Computed values

m-HfO2(-111) with surface hydroxyls present as bridging OH (2.3 nm⁻²) and terminal OH (2.3 nm⁻²), MoO2Cl2 adsorbed on a full inhibitor layer of (dimethylamino)trimethylsilane (bound by SiMe3(NMe2) + H* → SiC3H9* + C2H7N; 3.1 per nm²), less one molecule per cell,, lateral cell area 1.31 nm², under 10 Pa of gas; transition-state theory on rev-vdW-DF2//r²SCAN+rVV10 (remark: not checked against measurements; the reference layer relaxed to a lower form; with estimated vibrations); log10(equilibrium coverage) of the molecularly adsorbed species at 400 °C, as a fraction of sites and with reactions neglected -2.4
clean TiN (100) facet, TiI4 adsorbed on a full inhibitor layer of butanethiol (bound by BuSH → C4H9S* + ½ H2; 5.6 per nm²), less one molecule per cell,, lateral cell area 1.78 nm², under 10 Pa of gas; transition-state theory on rev-vdW-DF2//r²SCAN+rVV10 (remark: not checked against measurements; the reference layer relaxed to a lower form; with estimated vibrations); log10(equilibrium coverage) of the molecularly adsorbed species at 400 °C, as a fraction of sites and with reactions neglected -10.7
bare W(110) surface, tris(cyclopentadienyl)lanthanum adsorbed on a full inhibitor layer of butanethiol (bound by BuSH → C4H9S* + ½ H2; 6.1 per nm²), less one molecule per cell,, lateral cell area 1.48 nm², under 10 Pa of gas; transition-state theory on optB88-vdW//r²SCAN+rVV10 (remark: not checked against measurements; the reference layer relaxed to a lower form; with estimated vibrations); log10(equilibrium coverage) of the molecularly adsorbed species at 250 °C, as a fraction of sites and with reactions neglected -4.7